DFT results

With r2SCAN+rVV10, we obtain for tetragonal Ba₂PdAu₃Sb₄ (P4̄m2, No. 115) a Ba 5d partial density of states at the Fermi level per eV per Ba atom of 0.31, a Pd 4d partial density of states at the Fermi level per eV per Pd atom of 0.40, an Au 5d partial density of states at the Fermi level per eV per Au atom of 0.13, a Sb 5s partial density of states at the Fermi level per eV per Sb atom of 0.040 and a Sb 5p partial density of states at the Fermi level per eV per Sb atom of 0.52.
Calculations on monoclinic In₅Ga₄Sn (Cm, No. 8) with r²SCAN yield an In 5s partial density of states at the Fermi level per eV per In atom of 0.092, an In 5p partial density of states at the Fermi level per eV per In atom of 0.27, a Ga 4s partial density of states at the Fermi level per eV per Ga atom of 0.080, a Ga 4p partial density of states at the Fermi level per eV per Ga atom of 0.30, a Sn 5s partial density of states at the Fermi level per eV per Sn atom of 0.064 and a Sn 5p partial density of states at the Fermi level per eV per Sn atom of 0.42.